DFT results

rev-vdW-DF2 gives the reaction Ru(C6H6)(tmm)* → Ru(cyclo[CCHCHCHCHCH])(tmm)* + H* on Ru(0001) precovered with 7.5 CO per nm² (1.59 nm² cell, tmm: trimethylenemethane) (remark: this method missed its lab check on clean surfaces' barriers) an activation barrier from the adsorbed reactant of 0.92 eV and an energy of the transition state less that on the clean surface, both relative to the gas of 0.04 eV.